Calculated properties

LaAuSi in P-6m2 by WC -> average DOS within approximately ±0.2 eV of the Fermi level 0.711 states/eV per atom, Fermi-surface average of v_F 2.862 10⁵ m/s
YCoAl2 in Cmcm by r²SCAN -> a-axis length 4.006 angstrom, unit-cell edge length b 10.12 angstrom, c lattice constant 6.963 angstrom, ρ 4.748 g/cm³, mean nearest-neighbour (NN) spacing 2.535 angstrom, shortest nearest-neighbor distance 2.455 angstrom
ZrSHBr in R3m by r2SCAN+D3(BJ) -> atomic volume 17.9 Å³/atom
MgHg2S3(100) slab in Cmc21, 12.3 Å thick film by HSE -> calculated minimum direct energy gap 2.344 eV
ScTiSi in P4/nmm by r²SCAN -> average DOS within approximately ±0.4 eV of the Fermi level 0.807 states/eV per atom
Ta2V3Re6Si in Amm2 by GGA-PBEsol -> formation energy from the elements -0.31 eV/atom
zeta-Ti4N3(11-20) slab, 7.4 Å thick film by optPBE-vdW -> workfunction 3.30 eV
Hf2ZrTiSe8, Cl substituting for Se (site 2 of 4) in a sheet, 1 in 16 by r²SCAN -> substitutional energy -0.68 eV
Cs2NaVI6 in P-3m1, neutral Ar_i defect, pure-element reservoirs, 30-atom supercell by PET-OMat-S (machine-learned potential) -> defect formation enthalpy ΔH_f 0.47 eV
stannite Cu2HgSiTe4 in I-42m, Ru_Hg defect, on 1 of 4 sublattice sites by HSE (remark: doubtful: the k-mesh, or the interpolation on it, may be too coarse) -> calculated gap between the highest occupied and lowest unoccupied levels 0.000 eV
ordered InAs0.2Sb0.8 in Cm by HISS+SOC -> calculated minimum direct energy gap 0.231 eV
ordered GeSe0.5Te0.5, Li_Ge defect (3-fold site) in a sheet, 25% Li-doped by HSE -> calculated largest gap near E_F 0.556 eV, calculated gap between the highest occupied and lowest unoccupied levels 0.000 eV